According to ωB97M-V//r2SCAN+rVV10, the reaction O-H* + HfCpCl3 → O-Hf(C5H5)Cl2* + HCl (HfCpCl3 = trichloro(cyclopentadienyl)hafnium) at a full inhibitor layer of bis(dimethylamino)dimethylsilane (bound by SiMe2(NMe2)2 + H* → SiC4H12N* + C2H7N; 1.7 per nm²), less one molecule per cell, on amorphous HfO2 with 6.7 OH per nm² (1.19 nm² cell) (remark: not checked against measurements; from a constrained structure, not a true saddle; one patch of a glass that a learned potential made) has a TS energy relative to separated reactants of -0.94 eV, a surface reaction barrier starting from the adsorbed state of 0.49 eV and an inhibitor-induced shift in transition-state energy (inhibited minus uninhibited surface, each at its best site) of 0.23 eV.